CrRh4Ge2 (R-3m) by r²SCAN => electrons per atom (filled shells, Ge 4p) 2.7, band centre from the Fermi level (filled shells, Ge 4p) -4.49 eV
BaMg<sub>4</sub>Zn intermetallic (Pmma) by r²SCAN => electrons per atom (filled shells, Ba 5p) 6.0, band centre from the Fermi level (filled shells, Ba 5p) -13.96 eV, electrons per atom (filled shells, Zn 3d) 10, band centre from the Fermi level (filled shells, Zn 3d) -7.37 eV